DFT results

compound; case; functional; remark; ¹⁷O C_Q [MHz]
low-density non-crystalline InGaZnO4 (mass density 5.24 g/cm³); O atom (bonded to 2 Ga and 1 Zn at 1.81 to 2.12 Å), undefected host, quenched structure no. 6; r2SCAN with semicore states; "such values missed their lab check; a learned potential made the glass"; 5.55